rev-vdW-DF2 predicts that an adlayer of CHC on Al/Sc-terminated Al3Sc(111) (1.16 nm² cell) (remark: not checked against measurements; the surface itself rearranges; may be far too high, as forms that rebuild the surface were set aside) has an adsorbate formation energy averaged over the layer, 10.3 nm⁻², with chemical potentials set by CH$_4$(g) and H$_2$(g) of 3.67 eV.
r2SCAN predicts that F on O's site in amorphous In-Zn oxide (In:Zn = 2:1) (at an O site originally bonded to In at 2.07 Å, In at 2.15 Å, In at 2.23 Å, In at 2.52 Å) (remark: a learned potential made the glass; not checked against measurements; one site in one model) has a reaction energy E$_r$ for occupying the vacant O site from ½F$_2$ (charge state going from 0 to +1, electron chemical potential at the CBM, negative if downhill) of -4.70 eV and a reaction energy E$_r$ for occupying the vacant O site from ½F$_2$ (charge state going from +2 to +1, electron chemical potential at the CBM, negative if downhill) of -4.60 eV.
RPBE on rev-vdW-DF2 geometries predicts that one W atom on a free-standing 1H-NbS$_2$ monolayer with a top-bottom S vacancy pair at the closest possible separation (remark: not checked against measurements) has an out-of-plane migration barrier through the layer from the landing site of 2.15 eV.
ωB97M-V//r²SCAN+rVV10 predicts that the reaction Hf* + CH3COOH(g) → Hf(CH3COO)* + H* (on O) at a top Hf atom (originally bonded to 6 O) on bare (-111) surface of monoclinic HfO$_2$ (1.31 nm² cell) (remark: not checked against measurements) has a reaction energy ΔE for taking up the ligand of -3.08 eV.
harmonic transition-state theory on r²SCAN+rVV10//rev-vdW-DF2 gives the elementary step *AlH(N(CH$_3$)$_3$) → *AlH + *N(CH$_3$)$_3$ on the Al termination of Al$_3$Ta(110) (remark: the same calculation in rev-vdW-DF2 missed its lab check on barriers) a log10 k$_f$(200 °C) in s⁻¹ of 4.8, a log10 k$_f$(300 °C) in s⁻¹ of 6.3, a log10 k$_f$(400 °C) in s⁻¹ of 7.4 and a log10 of the reverse rate constant in s⁻¹ at 300 °C, per site at unit coverages of 8.3.
optB88-vdW//r²SCAN+rVV10 predicts that tricarbonyl(1,3-cyclohexadiene)ruthenium adsorbed on β-Si3N4(0001) with 6.0 OH and 6.0 NH per nm² (1.50 nm² cell) (remark: not checked against measurements; the slab has a lower form) has a molecular E$_{ads}$, negative for exothermic adsorption of -0.77 eV.
r²SCAN + spin-orbit coupling + Boltzmann transport with a constant mean free path gives rhombohedral AgSbTe$_2$ [R-3m, no. 166] (r2SCAN structure) (remark: not checked against measurements; without dispersion, so weakly bound layers or chains may lie too far apart; the lattice has imaginary phonons at 295 K in one or more functionals) a Δρ$_⊥$/ρ$_0$ (orbital, averaged over three axes, Bλ = 100 T·nm) of 3.9 %, a Δρ$_⊥$/ρ$_0$ (orbital, averaged over three axes, Bλ = 1000 T·nm) of 200 %, an orbital LMR at B × MFP = 100 T nm (mean of three axes) of 1.8 % and an orbital LMR at B × MFP = 1000 T nm (mean of three axes) of 40 %.
harmonic transition-state theory on r²SCAN+rVV10//rev-vdW-DF2 gives the reaction Mo(N(CH3)2)* → Mo* + N(CH3)2* on Si-terminated tetragonal MoSi2(112) (remark: the same calculation in rev-vdW-DF2 missed its lab check on barriers; the saddle has no imaginary mode on a rigid slab; the barrier may be too low, as DFT didn't follow the whole path) a log10 k$_f$(200 °C) in s⁻¹ of 0.8, a log10 k$_f$(300 °C) in s⁻¹ of 2.9, a log10 k$_f$(400 °C) in s⁻¹ of 4.3 and a log10 of the reverse rate constant in s⁻¹ at 300 °C, per site at unit coverages of 4.9.
HSE06 on r²SCAN geometries gives an In atom (bonded to 6 O at 2.08 to 2.38 Å) in amorphous InGaZnO4 (defect-free, quenched sample 2) (remark: such values missed their lab check, which had only other elements; a learned potential made the glass) a C_Q(¹¹⁵In) of 196 MHz.
DD-r²SCAN gives the germanium–hydrogen complex (Ge$_{Ga}$–H$_{i}$) in wurtzite GaN [P6$_3$mc, no. 186] (net spin 1 μB at charge +1 and 0 μB at charge 0, in a metastable form at charge 0) (remark: one charge is never the lowest (negative U); the pair isn't bound at some charges; from an extrapolated curve; such barriers missed their lab check, and real ones can be far lower) a classical barrier to electron trapping by the defect in charge state +1, from configuration-coordinate curves of 0.00 eV.
r²SCAN+rVV10 gives the reaction O-AlEt2* + H → O-AlEt(CH2CH2)* + H2 (hydrogen abstraction by a radical; following O-H* + AlEt3 → O-AlEt2* + C2H6; the grafted Al is bonded to one O and one OH of the surface) on α-cristobalite SiO$_2$(101) slab with 4.9 single Si–OH groups per square nanometer of surface (1.63 nm² cell) (remark: not checked against measurements) an activation energy from the adsorbed state of 0.07 eV, a relative energy of the TS (separated reactants = 0) of 0.03 eV, a reverse activation energy relative to the adsorbed products of 0.48 eV and an overall E$_a$ (max. rise from any state to a later state, incl. desorption) of 0.07 eV.
PBE0-D3(BJ)//ωB97X-D3(BJ) gives the product complex of the gas-phase ligand exchange MoOF4 + SiH(CH3)3 → MoH(O)F3 + SiF(CH3)3 (singlet) (remark: not checked against measurements) a relative enthalpy ΔH at 298 K (isolated reactants taken as zero) of -72.1 kJ/mol.
r²SCAN+rVV10 predicts that the etch step (*NH)2(*O)Si(OH) + HF(g) → (*NH)(*O)SiF(OH) + *NH2 (HF breaking the Si-N back bond) on amorphous Si2N2O with 1.7 NH2, 3.4 OH and 3.4 NH per nm² (at the Si that starts bonded to O at 1.62, O at 1.66, N at 1.70 and N at 1.73 Å, whose 1.73 Å bond breaks, 1.18 nm² cell) (remark: its edge-sharing tetrahedra may be unusually reactive; one patch of a glass that a learned potential made; one site of one small amorphous model; the surface is metastable, as it has a lower form) has a change in zero-point energy from the separated reactants to the product of 0.10 eV.
r2SCAN predicts that an In atom (bonded to 6 O; 3.72 Å from the defect) at interstitial H (charge -1; as H on metal; nearest metals In at 1.9 Å, In at 1.9 Å, In at 2.5 Å, In at 2.8 Å and Zn at 3.3 Å) in In-Ga-Zn oxide (amorphous, 5:1:3 metal atomic ratio) (remark: not checked against measurements; a learned potential made the glass; usually not the lowest form at this charge; without the cell's charged background, about 0.2 eV higher per unit of positive charge; with the core hole its sign may differ) has a ΔE$_B$(In 1s, initial state) with respect to the pristine-film In average of 0.04 eV and a ΔE$_B$(In 1s, initial state) with respect to the same site in the defect-free cell of -0.17 eV.
r²SCAN+rVV10 gives the reaction CH3* + H* → CH4(g) (recombinative desorption) at two neighbouring atoms of a step's edge (Si-CH3 and Si-H) on 4H-polytype SiC, (000-1) surface with bilayer steps, remaining dangling bonds terminated by H (2.62 nm² cell) (remark: this method missed its lab check on barriers; a spin crossing wasn't calculated; a state with two lone dangling bonds may have a lower, spin-polarized form; a structure isn't fully relaxed; its electronic state is in doubt) a reverse activation energy from the adsorbed products of 0.93 eV.
rev-vdW-DF2 predicts that CF$_3$COOH(ads) on clean Ru(0001) (coverage 0.99 per nm², intact) (remark: the same calculation in r2SCAN+rVV10 missed its lab check) has an E$_{slab}$+ads − E$_{slab}$ − E$_{ads}$,free of -1.11 eV.
r²SCAN with semicore states gives the 12 In atoms in In-Ga-Zn oxide (amorphous, 1:1:4 metal atomic ratio) (defect-free, quenched sample 2) (remark: such values missed their lab check, which had only other elements; a learned potential made the glass) a ¹¹⁵In C_Q magnitude averaged over all sites of 207 MHz, a mean absolute value of C_Q (e²qQ/h) for ¹¹⁵In in the 5 InO5 polyhedra of 230 MHz and a mean absolute value of C_Q (e²qQ/h) for ¹¹⁵In in the 7 InO6 polyhedra of 190 MHz.
r2SCAN predicts that an In atom (bonded to 5 O and 1 H; to 5 O without the defect; 1.88 Å from the defect) at interstitial H (charge -1; as H on metal; nearest metals Zn at 1.8 Å, In at 1.9 Å, Zn at 2.4 Å, In at 3.3 Å and Zn at 3.4 Å) in In-Ga-Zn oxide (amorphous, 2:1:2 metal atomic ratio) (remark: not checked against measurements; a learned potential made the glass; usually not the lowest form at this charge; without the cell's charged background, about 0.2 eV higher per unit of positive charge; with the core hole its sign may differ) has a ΔE$_B$(In 1s, initial state) with respect to the pristine-film In average of 0.08 eV and a ΔE$_B$(In 1s, initial state) with respect to the same site in the defect-free cell of -0.12 eV.
r²SCAN+rVV10 gives Ag_2 cluster on TiN(111) with O at 100% of the next-layer N sites (lowest form found, unreacted with the surface) (remark: this method missed its lab check; an idealized termination) an energy gain per atom on clustering of isolated adatoms (positive if clustering is favourable) of 0.12 eV, a detachment energy of one atom to an isolated adatom of 0.24 eV, an energy per atom relative to the bulk metal of 1.77 eV and a binding energy per atom relative to free atoms (positive = bound) of 1.41 eV.
r²SCAN+rVV10 gives antipolar orthorhombic (Pbca) HfO$_2$ doped with 6.25 cat.% Ti (stress-free, one quasi-random Hf30Ti2O64 cell) (remark: not checked against measurements) an energy relative to the polar orthorhombic Pca2_1 phase of -17.3 meV per formula unit.
CCSD(T)//ωB97X-D3(BJ) predicts that the gas-phase dissociative ionization e⁻ + TiF3(OH) → TiF3 + OH⁺ + 2 e⁻ (remark: not checked against measurements) has a 0 K thermochemical threshold energy of 17.58 eV.
detailed balance with unit sticking on rev-vdW-DF2 predicts that Co/Si-terminated CoSi(100) with adsorbed CH$_3$CH(CH$_3$)NHCCH (remark: this method missed its lab check on binding energies) has a log10 k$_{des}$(200 °C) in s⁻¹ of -10.7, a log10 k$_{des}$(300 °C) in s⁻¹ of -5.6 and a log10 k$_{des}$(400 °C) in s⁻¹ of -2.0.
PBEsol on r²SCAN geometries gives the Ge primary knock-on atom (PKA) in cubic Ge [Fd-3m, no. 227] (bonded to 4 Ge, 144-atom cell at 0 K, kicked along [-1 -0.48 0.9], 16° from pointing at a bonded neighbour, on a line that passes 0.7 Å from the Ge atom 2.4 Å ahead, one trajectory after a recoil of 13.1 eV) (remark: not checked against measurements) an E$_{stored}$ (relaxed defect configuration) of 4.63 eV.
HSE06 + Boltzmann transport with a constant mean free path gives rhombohedral KCu$_4$Sb$_2$ [R-3m, no. 166] (r2SCAN structure) (remark: the same calculation in r2SCAN missed its lab check; the mean Hall coefficient's sign depends on the scattering that is assumed; so anisotropic that a polycrystal's value can lie far from the mean; numerically unsure, as it hardly conducts in one direction) a 295 K ordinary Hall coeff. (low field, B along a, − for electrons, + for holes) of 16.1 ×10⁻¹⁰ m³/C, a low-field ordinary Hall coefficient R$_H$ at 295 K for B ∥ c of 6.47 ×10⁻¹⁰ m³/C and a direction-averaged initial slope dρ_H/dB of the ordinary Hall resistivity at 295 K (negative if electron-like) of 12.9 ×10⁻¹⁰ m³/C.
r²SCAN+rVV10 predicts that the removal of one surface atom as GaF3(g) on hydroxylated β-Ga2O3(010), with 5.8 terminal OH and 5.8 bridging OH per nm², after adsorbing 4.4 HF per nm² (1.37 nm² cell) (remark: not checked against measurements; an upper bound) has an E$_{removal}$ (easiest site found, any ligands from the surface) of 6.30 eV.
r²SCAN-D4/SMD//B3LYP-D4 gives the aqueous cleavage of the Si-N bond of SiF3-N(SiH3)2 (a cluster model of silicon nitride) by HO2⁻ (keeping its O-O bond) (3 further explicit waters, etchant at 1 mol/L, associative path) (remark: this method missed its lab check; ωB97M-V's Si-N barriers are far below those from measured etch rates) a Gibbs free energy barrier at 25 °C (largest rise from the reactants or any preceding minimum, including off-path minima) of 61.5 kJ/mol and a log10(k$_{Eyring}$/s⁻¹) per bond at 25 °C with 1 mol/L etchant of 2.0.
r²SCAN on r²SCAN+rVV10 geometries predicts that a Cl atom (bonded to 2 Al and 2 Ru of the surface) of reacted PCl3 (split into P (on Al and Ru) and 3 × Cl (on Al and Ru)) on clean RuAl(110) surface (coverage 1.00 per nm²) (remark: other products may be lower) has a Bader charge on Cl in the ground state of -0.72 e, a net Bader charge of the core-ionized chlorine atom, core-hole charge included of -0.15 e and a Bader electrons gained by the adsorbate upon core-hole creation (overestimates the charge transfer) of 0.48.
HSE06 on r²SCAN geometries gives the 90 O atoms in In-Ga-Zn oxide (amorphous, 5:1:6 metal atomic ratio) (defect-free, quenched sample 1) (remark: such values missed their lab check; a learned potential made the glass) a mean absolute ¹⁷O quadrupolar coupling constant C_Q over all sites of 3.03 MHz, a mean absolute value of C_Q (e²qQ/h) for ¹⁷O at the 17 sites bound to 3 metal centres of 4.18 MHz and a mean absolute value of C_Q (e²qQ/h) for ¹⁷O at the 72 sites bound to 4 metal centres of 2.77 MHz.
r2SCAN gives non-polar orthorhombic (Pbcn) ZrO2 with Sc on 6.25% of the cation sites and F on 3.12% of the anion sites (stress-free, one quasi-random Zr30Sc2O62F2 cell) (remark: not checked against measurements) a smallest of the three pseudocubic lattice parameters of 4.985 Å, a b$_{pc}$ (a$_{pc}$ ≤ b$_{pc}$ ≤ c$_{pc}$) of 5.236 Å and a longest cell edge in the pseudocubic setting of 5.721 Å.
ωB97X-D3(BJ) predicts that gaseous Ir(MeCp)(C2H4)2 (name: bis(ethylene)(methylcyclopentadienyl)iridium) has an Ir Hirshfeld charge of 0.20 e, a Hirshfeld charge q(MeCp) of 0.04 e and a Hirshfeld charge on each ethylene ligand of -0.12 e.
HSE06 gives hexagonal ScAuGe [P6$_3$mc, no. 186] (r2SCAN structure) (remark: its Fermi surface is small, so slight doping could change this greatly) an average carrier speed at the Fermi level of 4.87 ×10⁵ m/s.
scalar-relativistic LDA gives a neutral O atom interacting with a neutral Ne atom in vacuum (lowest electronic state found, head-on collision, by centre-of-mass energy) (remark: not checked against measurements) a r$_{min}$ at 1 eV of 1.667 Å, a r$_{min}$ at 3 eV of 1.351 Å, a r$_{min}$ at 10 eV of 1.043 Å, a r$_{min}$ at 30 eV of 0.830 Å, a r$_{min}$ at 100 eV of 0.623 Å and a r$_{min}$ at 300 eV of 0.4496 Å.